DFT results

According to r²SCAN+rVV10, tetragonal ordered Hg0.8Cd0.2Se (No. 119) has a shear modulus of 13 GPa and a Young's modulus of 35 GPa.

At the r²SCAN+U level, orthorhombic ZnY2BaO5 (No. 62) (no spin) shows a shear modulus of 67.9 GPa and a Young's modulus of 175 GPa.